DFT results

Task: estimate the r²SCAN result for tetragonal intermetallic Pt4Cu3Al (I4/mmm) (-2% biaxial strain in the (001) plane).
Answer: V/N 14 Å³ per atom

Q: What does PBEsol+SOC give for Ti6CoBi (Pm-3) (at 6 GPa)?
A: The computed bandgap is 0.0 eV.

Q: What does PBEsol give for rhombohedral intermetallic Rb2K2SnBi2 (R-3m)?
A: The electronic DOS in a window of about ±0.2 eV centered on the Fermi energy is 1.015 states/eV per atom.

Task: estimate the MGGAC result for rhombohedral magnesium mercury selenide MgHg5Se6 (R32).
Answer: strong-absorption onset (α = 10 μm⁻¹) 2.007 eV, power reflection coefficient at 589 nm 25.75 %, refractive index at a wavelength of 589 nm 2.952, extinction coefficient at 589 nm 0.535, refractive index at a wavelength of 193 nm 1.958 and extinction coefficient at 193 nm 1.354

Task: estimate the PBEsol result for orthorhombic barium lanthanum potassium sulfide BaLaKS3 (Cmcm) (remark: doubtful: the cell's symmetry or starting geometry may have kept it from a lower structure).
Answer: E_form -1.7 eV/atom

Q: What does SG4 give for monoclinic zirconium titanium oxide ZrTi3O8 (Pm) (+2.4% uniaxial strain along [010])?
A: The harmonic mean of the directional hole effective masses is 1.558 m0, the E_strain is 5.683 meV per atom and the uniaxial stress (+ tensile, − compressive) is 6.307 GPa.

Task: estimate the HISS result for monoclinic intermetallic FeCo3Pt3 (Cm) (on the lattice of FeCo3Ni3).
Answer: magnetic moment per atom 1.3 Bohr magnetons per atom

Task: estimate the PBEsol result for monoclinic intermetallic Fe2Mn3Pd4 (C2/m) (remark: not the ground state).
Answer: density 9.467 g/cm³, mean nearest-neighbour (NN) spacing 2.634 Å, cell parameter a 8.339 Å, unit-cell parameter b 3.818 Å, c 8.020 Å and β angle of the conventional unit cell 105.3 deg

In the lab, unstrained CO2 (solid, Pa-3) shows a density of 1.56 g/cm³ (solid).
Task: estimate the HSE06+D3 result for CO2-III (Cmce) (+1.5% biaxial strain in the (010) plane).
Answer: cell parameter a 5.664 Å, unit-cell parameter b 4.917 Å, c 6.661 Å, density 1.576 g/cm³, mean nearest-neighbour (NN) spacing 1.162 Å and shortest C–neighbor distance in the first coordination shell 1.162 Å

Q: What does PBEsol give for BaPd2Zn5 (Immm)?
A: The E_form is -0.3 eV/atom.

Q: What does PBEsol give for tetragonal copper thiochromite (CuCr2S4) (I41/amd) (-2% biaxial strain in the (001) plane)?
A: The electronic DOS in a window of about ±0.4 eV centered on the Fermi energy is 0.429 states/eV per atom, the spin polarisation near the Fermi level is 78.83 %, the maximum local spin moment is 2.600 μ_B, the E_strain is 6.893 meV per atom and the direction-averaged in-plane stress σ_ip (positive for tension) is -3.304 GPa.

Task: estimate the r²SCAN result for orthorhombic cesium sodium cadmium fluoride CsNa2CdF5 (Immm).
Answer: V/N 17 Å³ per atom

Task: estimate the PBEsol result for cubic yttrium bismuth selenide Y2BiSe (Fd-3m).
Answer: E_form -1.4 eV/atom

Q: What does r²SCAN give for Ag2ZnSiS4 (Pc) (+1.5% uniaxial strain along [001])?
A: The V/N is 21 Å³ per atom.

Task: estimate the r2SCAN+SOC result for fluorite-type PtSn2 (+1.5% biaxial strain in the (111) plane, other dimensions held).
Answer: computed bandgap 0.0 eV

Q: What does rVV10 give for C4H11NO2Se (Pmn21)?
A: The min. optical phonon freq. at Γ (imag. as negative) is 29.06 cm⁻¹.

Q: What does SOGGA give for monoclinic Ag2CdGeSe3Te (Cm) (-1% uniaxial strain along [100])?
A: The E_strain is 0.352 meV per atom and the uniaxial stress (+ tensile, − compressive) is -0.440 GPa.

Q: What does HISS give for hexagonal neptunium(III) iodide (NpI3) (P63/m)?
A: The V/N is 39 Å³ per atom.

Q: What does PBEsol give for tetragonal intermetallic WPd7 (I4/mmm) (at 3 GPa)?
A: The electronic DOS in a window of about ±0.2 eV centered on the Fermi energy is 0.724 states/eV per atom.

In the lab, ZnSe0.5Te0.5 (alloy, F-43m) shows a band gap of 2.3 eV.
Q: What does PBEsol give for rhombohedral SeTeZn2 (R3m) (R3m order with 38% unlike pairs)?
A: The computed bandgap is 0.5 eV.

Q: What does PBEsol give for CaCoNiSi2 (I-4m2)?
A: The electronic DOS in a window of about ±0.2 eV centered on the Fermi energy is 0.733 states/eV per atom, the G_VRH is 64.23 GPa, the E_VRH is 163.2 GPa, the single-crystal elastic constant C11 is 197.1 GPa, the single-crystal elastic constant C12 is 58.87 GPa and the single-crystal elastic constant C13 is 91.73 GPa.

Task: estimate the HSE12s result for U3O8 (P-31m) (remark: doubtful: it includes the strain energy of another functional's geometry).
Answer: structural energy difference relative to the Cmmm form 370.1 meV per atom

Q: What does PBEsol give for rhombohedral ruthenium cobalt nickel silicide RuCoNi2Si8 (R-3m) (-3% uniaxial strain along [1-100])?
A: The cell parameter a is 3.737 Å, the c is 38.23 Å, the density is 5.295 g/cm³, the mean nearest-neighbour (NN) spacing is 2.308 Å, the shortest Ni–neighbor distance in the first coordination shell is 2.306 Å and the largest Ni–ligand distance in the first coordination shell is 2.348 Å.

Task: estimate the rVV10 result for α-CF4 (C2/c) (at 1 GPa).
Answer: CBM effective mass 0.66 m0